formula & symmetry & system & functional & remark & result & measured \\
\hline
rhombohedral ordered LiTa0.75Nb0.25O3 & R3 & - & r2SCAN meta-GGA & - & lattice thermal conductivity in its best direction at 300 K by the Boltzmann equation in r2SCAN 5.20 W/(m K) & - \\
ZnAl2SiAs4 & I-42m & temperature: 300, grain: 20 & r2SCAN meta-GGA & - & lattice thermal conductivity in its best direction at 300 K by the Boltzmann equation in r2SCAN 30.71 W/(m K); mean lattice thermal conductivity with one isotope of each element at 300 K by the Boltzmann equation in r2SCAN 31.82 W/(m K); share of the heat-carrying phonons' scattering that is by four-phonon collisions at 300 K by the Boltzmann equation in r2SCAN 10.2 %; free path beyond which half of the heat is carried at 300 K by the Boltzmann equation in r2SCAN 363.3 nm; lattice thermal conductivity along a at 300 K by the Boltzmann equation in r2SCAN 30.63 W/(m K); lattice thermal conductivity along b at 300 K by the Boltzmann equation in r2SCAN 30.63 W/(m K) & - \\
MgWMoN4 & R3m & temperature: 300 & r2SCAN meta-GGA & - & lattice thermal conductivity in its best direction at 300 K by the Boltzmann equation in r2SCAN 100.18 W/(m K); mean lattice thermal conductivity with one isotope of each element at 300 K by the Boltzmann equation in r2SCAN 91.54 W/(m K); share of the heat-carrying phonons' scattering that is by four-phonon collisions at 300 K by the Boltzmann equation in r2SCAN 1.6 %; free path beyond which half of the heat is carried at 300 K by the Boltzmann equation in r2SCAN 129.7 nm; lattice thermal conductivity along a at 300 K by the Boltzmann equation in r2SCAN 100.18 W/(m K); lattice thermal conductivity along b at 300 K by the Boltzmann equation in r2SCAN 100.18 W/(m K) & - \\
AlSiCN & P3m1 & temperature: 300, grain: 20 & r2SCAN+rVV10 & - & lattice thermal conductivity in its best direction at 300 K by the Boltzmann equation in r2SCAN 329.06 W/(m K); mean lattice thermal conductivity with one isotope of each element at 300 K by the Boltzmann equation in r2SCAN 304.53 W/(m K); share of the heat-carrying phonons' scattering that is by four-phonon collisions at 300 K by the Boltzmann equation in r2SCAN 1.5 %; free path beyond which half of the heat is carried at 300 K by the Boltzmann equation in r2SCAN 418.8 nm; lattice thermal conductivity along a at 300 K by the Boltzmann equation in r2SCAN 329.06 W/(m K); lattice thermal conductivity along b at 300 K by the Boltzmann equation in r2SCAN 329.06 W/(m K) & - \\
tetragonal Cu2BeSiS4 & I-4 & temperature: 300 & r2SCAN meta-GGA & - & lattice thermal conductivity in its best direction at 300 K by the Boltzmann equation in r2SCAN 8.51 W/(m K); mean lattice thermal conductivity with one isotope of each element at 300 K by the Boltzmann equation in r2SCAN 8.03 W/(m K); share of the heat-carrying phonons' scattering that is by four-phonon collisions at 300 K by the Boltzmann equation in r2SCAN 9.9 %; free path beyond which half of the heat is carried at 300 K by the Boltzmann equation in r2SCAN 234.6 nm; lattice thermal conductivity along a at 300 K by the Boltzmann equation in r2SCAN 7.72 W/(m K); lattice thermal conductivity along b at 300 K by the Boltzmann equation in r2SCAN 7.72 W/(m K) & - \\
rhombohedral dibismuth tritelluride & R-3m & temperature: 300 & r2SCAN+rVV10 & - & lattice thermal conductivity in its best direction at 300 K by the Boltzmann equation in r2SCAN 2.21 W/(m K); mean lattice thermal conductivity with one isotope of each element at 300 K by the Boltzmann equation in r2SCAN 1.73 W/(m K); share of the heat-carrying phonons' scattering that is by four-phonon collisions at 300 K by the Boltzmann equation in r2SCAN 8.8 %; free path beyond which half of the heat is carried at 300 K by the Boltzmann equation in r2SCAN 23.5 nm; lattice thermal conductivity along a at 300 K by the Boltzmann equation in r2SCAN 2.21 W/(m K); lattice thermal conductivity along b at 300 K by the Boltzmann equation in r2SCAN 2.21 W/(m K) & thermal conductivity = 0.015 W/(cm K), or 1.5 W/(m K) (in the basal plane, 298 K) \\
tetragonal ZnSb2 & P4_12_12 & temperature: 300 & r2SCAN meta-GGA & - & lattice thermal conductivity in its best direction at 300 K by the Boltzmann equation in r2SCAN 7.07 W/(m K); mean lattice thermal conductivity with one isotope of each element at 300 K by the Boltzmann equation in r2SCAN 6.51 W/(m K); share of the heat-carrying phonons' scattering that is by four-phonon collisions at 300 K by the Boltzmann equation in r2SCAN 8.4 %; free path beyond which half of the heat is carried at 300 K by the Boltzmann equation in r2SCAN 185.4 nm; lattice thermal conductivity along a at 300 K by the Boltzmann equation in r2SCAN 7.07 W/(m K); lattice thermal conductivity along b at 300 K by the Boltzmann equation in r2SCAN 7.07 W/(m K) & - \\
MgMnV(BO3)2 & Pnn2 & temperature: 300 & r2SCAN meta-GGA & without scattering by spins & lattice thermal conductivity in its best direction at 300 K by the Boltzmann equation in r2SCAN 9.04 W/(m K); mean lattice thermal conductivity with one isotope of each element at 300 K by the Boltzmann equation in r2SCAN 8.33 W/(m K); lattice thermal conductivity along a at 300 K by the Boltzmann equation in r2SCAN 9.04 W/(m K); lattice thermal conductivity along b at 300 K by the Boltzmann equation in r2SCAN 8.01 W/(m K); lattice thermal conductivity along c at 300 K by the Boltzmann equation in r2SCAN 7.70 W/(m K) & - \\
rhombohedral TlIn3Te5 & R32 & temperature: 300 & r2SCAN+rVV10 & - & lattice thermal conductivity in its best direction at 300 K by the Boltzmann equation in r2SCAN 0.50 W/(m K); mean lattice thermal conductivity with one isotope of each element at 300 K by the Boltzmann equation in r2SCAN 0.41 W/(m K); share of the heat-carrying phonons' scattering that is by four-phonon collisions at 300 K by the Boltzmann equation in r2SCAN 12.1 %; free path beyond which half of the heat is carried at 300 K by the Boltzmann equation in r2SCAN 45.2 nm; lattice thermal conductivity along a at 300 K by the Boltzmann equation in r2SCAN 0.36 W/(m K); lattice thermal conductivity along b at 300 K by the Boltzmann equation in r2SCAN 0.36 W/(m K) & - \\
trigonal YSi3O & P-3m1 & temperature: 300 & r2SCAN meta-GGA & - & lattice thermal conductivity in its best direction at 300 K by the Boltzmann equation in r2SCAN 20.32 W/(m K); mean lattice thermal conductivity with one isotope of each element at 300 K by the Boltzmann equation in r2SCAN 15.59 W/(m K); share of the heat-carrying phonons' scattering that is by four-phonon collisions at 300 K by the Boltzmann equation in r2SCAN 4.4 %; free path beyond which half of the heat is carried at 300 K by the Boltzmann equation in r2SCAN 37.3 nm; lattice thermal conductivity along a at 300 K by the Boltzmann equation in r2SCAN 20.32 W/(m K); lattice thermal conductivity along b at 300 K by the Boltzmann equation in r2SCAN 20.32 W/(m K) & - \\
monoclinic ScSbO4 & P2/c & temperature: 300 & r2SCAN meta-GGA & - & lattice thermal conductivity in its best direction at 300 K by the Boltzmann equation in r2SCAN 18.06 W/(m K); mean lattice thermal conductivity with one isotope of each element at 300 K by the Boltzmann equation in r2SCAN 15.93 W/(m K); share of the heat-carrying phonons' scattering that is by four-phonon collisions at 300 K by the Boltzmann equation in r2SCAN 2.3 %; free path beyond which half of the heat is carried at 300 K by the Boltzmann equation in r2SCAN 58.7 nm; lattice thermal conductivity along a at 300 K by the Boltzmann equation in r2SCAN 14.98 W/(m K); lattice thermal conductivity along b at 300 K by the Boltzmann equation in r2SCAN 14.57 W/(m K) & - \\
ZnGa2GeN4 & I-4 & - & r2SCAN meta-GGA & - & lattice thermal conductivity in its best direction at 300 K by the Boltzmann equation in r2SCAN 87.99 W/(m K) & - \\
monoclinic AgGa2Si2As5 & Cc & - & r2SCAN meta-GGA & - & lattice thermal conductivity in its best direction at 300 K by the Boltzmann equation in r2SCAN 9.33 W/(m K); share of the lattice thermal conductivity in r2SCAN at 300 K that is left in grains of 50 nm 31 % & - \\
monoclinic Cu2HfTe3 & C2/m & temperature: 300 & r2SCAN+rVV10 & - & lattice thermal conductivity in its best direction at 300 K by the Boltzmann equation in r2SCAN 3.96 W/(m K); mean lattice thermal conductivity with one isotope of each element at 300 K by the Boltzmann equation in r2SCAN 2.81 W/(m K); share of the heat-carrying phonons' scattering that is by four-phonon collisions at 300 K by the Boltzmann equation in r2SCAN 6.5 %; free path beyond which half of the heat is carried at 300 K by the Boltzmann equation in r2SCAN 61.5 nm; lattice thermal conductivity along a at 300 K by the Boltzmann equation in r2SCAN 2.37 W/(m K); lattice thermal conductivity along b at 300 K by the Boltzmann equation in r2SCAN 3.96 W/(m K) & - \\
rhombohedral NaBiTeSe & R3m & temperature: 300 & r2SCAN+rVV10 & - & lattice thermal conductivity in its best direction at 300 K by the Boltzmann equation in r2SCAN 1.53 W/(m K); mean lattice thermal conductivity with one isotope of each element at 300 K by the Boltzmann equation in r2SCAN 1.30 W/(m K); share of the heat-carrying phonons' scattering that is by four-phonon collisions at 300 K by the Boltzmann equation in r2SCAN 11.0 %; free path beyond which half of the heat is carried at 300 K by the Boltzmann equation in r2SCAN 10.0 nm; lattice thermal conductivity along a at 300 K by the Boltzmann equation in r2SCAN 1.53 W/(m K); lattice thermal conductivity along b at 300 K by the Boltzmann equation in r2SCAN 1.53 W/(m K) & - \\
tetragonal ordered Mg0.5Zn3.5PdO5 & P-4m2 & temperature: 300, grain: 20 & r2SCAN meta-GGA & - & lattice thermal conductivity in its best direction at 300 K by the Boltzmann equation in r2SCAN 27.60 W/(m K); mean lattice thermal conductivity with one isotope of each element at 300 K by the Boltzmann equation in r2SCAN 24.47 W/(m K); share of the heat-carrying phonons' scattering that is by four-phonon collisions at 300 K by the Boltzmann equation in r2SCAN 9.2 %; free path beyond which half of the heat is carried at 300 K by the Boltzmann equation in r2SCAN 54.4 nm; lattice thermal conductivity along a at 300 K by the Boltzmann equation in r2SCAN 27.60 W/(m K); lattice thermal conductivity along b at 300 K by the Boltzmann equation in r2SCAN 27.60 W/(m K) & - \\
tetragonal ZnGa2SnN4 & P-42m & temperature: 300 & r2SCAN meta-GGA & - & lattice thermal conductivity in its best direction at 300 K by the Boltzmann equation in r2SCAN 76.64 W/(m K); mean lattice thermal conductivity with one isotope of each element at 300 K by the Boltzmann equation in r2SCAN 89.95 W/(m K); share of the heat-carrying phonons' scattering that is by four-phonon collisions at 300 K by the Boltzmann equation in r2SCAN 4.3 %; free path beyond which half of the heat is carried at 300 K by the Boltzmann equation in r2SCAN 245.5 nm; lattice thermal conductivity along a at 300 K by the Boltzmann equation in r2SCAN 76.64 W/(m K); lattice thermal conductivity along b at 300 K by the Boltzmann equation in r2SCAN 76.64 W/(m K) & - \\
CaHfNi2Sb2 & I-42d & temperature: 300 & r2SCAN meta-GGA & - & lattice thermal conductivity in its best direction at 300 K by the Boltzmann equation in r2SCAN 4.51 W/(m K); mean lattice thermal conductivity with one isotope of each element at 300 K by the Boltzmann equation in r2SCAN 4.54 W/(m K); share of the heat-carrying phonons' scattering that is by four-phonon collisions at 300 K by the Boltzmann equation in r2SCAN 4.0 %; free path beyond which half of the heat is carried at 300 K by the Boltzmann equation in r2SCAN 31.3 nm; lattice thermal conductivity along a at 300 K by the Boltzmann equation in r2SCAN 4.51 W/(m K); lattice thermal conductivity along b at 300 K by the Boltzmann equation in r2SCAN 4.51 W/(m K) & - \\
Nb2SiTe4 & P21/c & temperature: 300 & r2SCAN+rVV10 & - & lattice thermal conductivity in its best direction at 300 K by the Boltzmann equation in r2SCAN 18.17 W/(m K); mean lattice thermal conductivity with one isotope of each element at 300 K by the Boltzmann equation in r2SCAN 12.48 W/(m K); share of the heat-carrying phonons' scattering that is by four-phonon collisions at 300 K by the Boltzmann equation in r2SCAN 3.0 %; free path beyond which half of the heat is carried at 300 K by the Boltzmann equation in r2SCAN 110.0 nm; lattice thermal conductivity along a at 300 K by the Boltzmann equation in r2SCAN 18.17 W/(m K); lattice thermal conductivity along b at 300 K by the Boltzmann equation in r2SCAN 16.85 W/(m K) & - \\
tetragonal OsBeGe & I4mm & temperature: 300 & r2SCAN meta-GGA & - & lattice thermal conductivity in its best direction at 300 K by the Boltzmann equation in r2SCAN 30.36 W/(m K); mean lattice thermal conductivity with one isotope of each element at 300 K by the Boltzmann equation in r2SCAN 32.31 W/(m K); share of the heat-carrying phonons' scattering that is by four-phonon collisions at 300 K by the Boltzmann equation in r2SCAN 9.0 %; free path beyond which half of the heat is carried at 300 K by the Boltzmann equation in r2SCAN 62.6 nm; lattice thermal conductivity along a at 300 K by the Boltzmann equation in r2SCAN 30.36 W/(m K); lattice thermal conductivity along b at 300 K by the Boltzmann equation in r2SCAN 30.36 W/(m K) & - \\
orthorhombic ScAsS3 & Pnma & temperature: 300 & r2SCAN+rVV10 & - & lattice thermal conductivity in its best direction at 300 K by the Boltzmann equation in r2SCAN 9.01 W/(m K); mean lattice thermal conductivity with one isotope of each element at 300 K by the Boltzmann equation in r2SCAN 4.75 W/(m K); share of the heat-carrying phonons' scattering that is by four-phonon collisions at 300 K by the Boltzmann equation in r2SCAN 4.7 %; free path beyond which half of the heat is carried at 300 K by the Boltzmann equation in r2SCAN 44.3 nm; lattice thermal conductivity along a at 300 K by the Boltzmann equation in r2SCAN 3.24 W/(m K); lattice thermal conductivity along b at 300 K by the Boltzmann equation in r2SCAN 9.01 W/(m K) & - \\
orthorhombic HfSnO4 & Cmmm & temperature: 300, grain: 20 & r2SCAN meta-GGA & - & lattice thermal conductivity in its best direction at 300 K by the Boltzmann equation in r2SCAN 46.55 W/(m K); mean lattice thermal conductivity with one isotope of each element at 300 K by the Boltzmann equation in r2SCAN 33.56 W/(m K); share of the heat-carrying phonons' scattering that is by four-phonon collisions at 300 K by the Boltzmann equation in r2SCAN 4.0 %; free path beyond which half of the heat is carried at 300 K by the Boltzmann equation in r2SCAN 75.1 nm; lattice thermal conductivity along a at 300 K by the Boltzmann equation in r2SCAN 25.33 W/(m K); lattice thermal conductivity along b at 300 K by the Boltzmann equation in r2SCAN 26.92 W/(m K) & - \\
cubic Ru2TaIn & Fm-3m & temperature: 300 & r2SCAN+rVV10 & without scattering by electrons & lattice thermal conductivity in its best direction at 300 K by the Boltzmann equation in r2SCAN 24.19 W/(m K); mean lattice thermal conductivity with one isotope of each element at 300 K by the Boltzmann equation in r2SCAN 26.12 W/(m K); lattice thermal conductivity along a at 300 K by the Boltzmann equation in r2SCAN 24.19 W/(m K); lattice thermal conductivity along b at 300 K by the Boltzmann equation in r2SCAN 24.19 W/(m K); lattice thermal conductivity along c at 300 K by the Boltzmann equation in r2SCAN 24.19 W/(m K) & - \\
orthorhombic RbTaTeO6 & Imma & temperature: 300 & r2SCAN meta-GGA & - & lattice thermal conductivity in its best direction at 300 K by the Boltzmann equation in r2SCAN 4.45 W/(m K); mean lattice thermal conductivity with one isotope of each element at 300 K by the Boltzmann equation in r2SCAN 3.59 W/(m K); share of the heat-carrying phonons' scattering that is by four-phonon collisions at 300 K by the Boltzmann equation in r2SCAN 14.5 %; free path beyond which half of the heat is carried at 300 K by the Boltzmann equation in r2SCAN 7.3 nm; lattice thermal conductivity along a at 300 K by the Boltzmann equation in r2SCAN 3.50 W/(m K); lattice thermal conductivity along b at 300 K by the Boltzmann equation in r2SCAN 4.45 W/(m K) & - \\